Computed values

At the optB88-vdW level, Hf₃Mg₃NiPd₅ [#35] (remark: doubtful: it includes the strain energy of another functional's geometry) shows an energy of mixing from MgHfPd2 and MgHfNi2 in the P4/mmm structure of 1.126 meV/atom.